Formula & System & Method & Remark & s-channel spin population in the atom's projector augmented-wave sphere [electrons] & p-orbital spin population in the atom's PAW sphere [electrons] \\
\hline
amorphous In-Ga-Zn-O (In:Ga:Zn = 1:2:1) & O atom (neighbours Ga at 1.83 Å (which has 4 O), Ga at 1.91 Å (3 O), Ga at 1.92 Å (4 O); 2.87 Å from the defect) at an O vacancy (charge +1; the missing O was bonded to 2 Ga and 1 Zn; nearest metals Ga at 1.6 Å, Zn at 2.6 Å, Ga at 2.7 Å, Ga at 2.9 Å and Ga at 3.1 Å) & HSE06 on r2SCAN geometries & a learned potential made the glass; this form is never the stable one in HSE06 & 0.009 & 0.046 \\